Computed values

crystal  space group  case  functional  calculated band gap [eV]
AuAgCu2  Pmmm  -  DFT-HSE06  0.00
ZrAgZn2 intermetallic  Fm-3m, #225  (110) surface plane, t_film = 9.0 Å  DFT-HSE06  0.00
Pd5Zn2Al intermetallic  I4/mmm, #139  (100) surface plane, t_film = 4.0 Å  DFT-r2SCAN  0.00
Ta3Mo intermetallic  I4/mmm, #139  (100) surface plane, t_film = 4.6 Å  DFT (LDA)  0.00